| crystal | case | functional | remark | result |
|---|---|---|---|---|
| β-Si3N4(0001) surface with 6.0 NH2 groups and 6.0 NH groups per nm² | etch step (*N)2(*NH)Si(SH) + HF(g) → (*N)2(*NH)SiF + H2S(g) (HF replacing SH), in-plane cell area of 1.50 nm² | RPBE//r²SCAN+rVV10 | r2SCAN+rVV10 missed its lab check on barriers | ΔE‡ relative to the adsorbed reactants 2.13 eV |
| SiO2 (amorphous, densified) | reaction Si-O + NH3 → Si-NH2 + H-O of one molecule with one Si-O bond, for one representative 1.62 Å Si–O bond, attacked Si coordinated by 4 O, leaving O by 2 Si, Si–O–Si angle 137° | r²SCAN+rVV10 | barely checked against measurements; the glass is a bond-switching model; other bonds change too; probably about 0.2 eV too low, to judge by coupled cluster on molecules; includes the molecule's move from another atom, where it may react more easily; the attacked bond doesn't fully break | barrier height from the molecule's lowest-energy configuration adjacent to the bond 2.35 eV |
| hydrogen-passivated germanium (110) surface outside the reaction site | reaction SiH2CH3* + H* → SiH2* + CH4(g) (elimination from an adsorbed fragment; the group's CH3 leaves with the other site's H) at two bonded surface atoms (Ge-SiH2CH3 and Ge-H), surface supercell of 1.36 nm² | RPBE//r²SCAN+rVV10 | not checked against measurements | activation barrier, largest rise from a minimum to a saddle 2.42 eV |
| biaxially strained H-covered Si(001)-(2×1), ε = +1.5% | reaction H* + H* → H2(g) (recombinative desorption; both atoms leave one Si atom) with both atoms from the first of two neighbouring top atoms that aren't dimerised (SiH-H and SiH-H), surface supercell of 2.44 nm² | rev-vdW-DF2//r²SCAN+rVV10 | r2SCAN+rVV10 missed its lab check on barriers | activation barrier, largest rise from a minimum to a saddle 1.86 eV; reverse barrier (largest rise from a minimum to a saddle) 0.14 eV |
| Si0.5Ge0.5(100)-(2×1), with one F on each dimer atom | etch step F2(g) → F (on a further Ge) + F (on a further Si), with the surface's Ge-Si parted (the first reaction of F2 near the Si-Ge back bond of (*Ge)SiF3; once the site has reacted with 2 F2), near the site: one Ge atom starts bonded to Si at 2.36, Ge at 2.43, Ge at 2.44, Ge at 2.45 Å, 1.22 nm² cell | rev-vdW-DF2//r²SCAN+rVV10 | r2SCAN+rVV10 missed its lab check on barriers; another bond may react more easily; one random arrangement of the alloy; the saddle may be that of another motion | intrinsic barrier from the adsorbed state 0.08 eV; transition-state energy relative to the separated reactants -0.02 eV; barrier height for the reverse reaction 7.15 eV; max_(i<j) (E_j − E_i) along the reaction path 0.08 eV |
| monoclinic HfO2(-111) slab with a hydroxylated surface, OH densities 2.3 per nm² (terminal) and 2.3 per nm² (bridging) | etch step HBr(g) → Br (on 1 Hf) + H (on 1 O), with the surface's H-O formed, and O-H parted (HBr splitting its H-Br bond, starting over Hf and O), cell area 1.31 nm² | r²SCAN+rVV10 | not checked against measurements; no saddle was found; the barrier from the intact adsorbed state is unknown | activation energy referenced to the starting configuration of the path 0.00 eV |
| OH-terminated amorphous Al2O3 (7.2 OH/nm²) | reaction O-H* + WF6 → O-WF5* + HF (first ligand exchange), surface supercell of 1.11 nm² | ωB97M-V//r²SCAN+rVV10 | r2SCAN+rVV10 missed its lab check on barriers; one patch of a glass that a learned potential made; other bonds change too | forward reaction barrier from the adsorbed state 0.41 eV; transition-state energy relative to the separated reactants -1.01 eV; ΔE‡_rev (adsorbed products) 0.44 eV; overall kinetic barrier for reaction and desorption (largest cumulative climb between any state and a later one) 0.53 eV |
| diamond(001)-2x1, H-covered except at the site | reaction SiH3* → SiH2* + H* (decomposition of an adsorbed fragment; the group's H moves to a surface C atom that is bonded to its site) at the two atoms of one dimer (C-SiH3 and bare C), surface supercell of 1.01 nm² | RPBE//r²SCAN+rVV10 | r2SCAN+rVV10 missed its lab check on barriers | activation barrier 0.86 eV; reverse activation barrier E_a(rev) 1.43 eV |
| otherwise clean germanium (001)-(2×1) surface | reaction Br* + H* → HBr(g) (recombinative desorption) at facing atoms of two dimer rows (Ge-Br and Sn-H), surface supercell of 2.56 nm² | r²SCAN+rVV10 | this method missed its lab check on barriers | activation barrier 0.99 eV; ΔE‡_rev (adsorbed products) 0.00 eV; overall kinetic barrier for reaction and desorption (largest cumulative climb between any state and a later one) 1.45 eV |
| OH-terminated amorphous Ta2O5 (4.7 OH/nm²) | reaction O-H* + O-HfCl3* → (O)2HfCl2* + HCl (later ligand exchange; following O-H* + HfCl4 → O-HfCl3* + HCl; the grafted Hf is bonded to two O and one OH of the surface), surface supercell of 1.27 nm² | r²SCAN+rVV10 | this method missed its lab check on barriers; may be largely strain; one patch of a glass that a learned potential made | activation barrier 0.98 eV; ΔE‡_rev (referenced to an intermediate) 0.21 eV; overall kinetic barrier for reaction and desorption (largest cumulative climb between any state and a later one) 1.15 eV |